Calculated properties

Task: estimate the PBEsol result for GeNi2Si [No. 26] (+1.2% biaxial strain in the (001) plane).
Answer: maximum first-shell Ge–neighbour separation r_max 2.423 angstrom and out-of-plane strain normal to (001) -1.024 %

Task: estimate the rev-vdW-DF2 result for GeO4Sn3 [No. 8] (at 4 GPa).
Answer: maximum first-shell Ge–neighbour separation r_max 1.947 angstrom and ΔV/V -9.866 %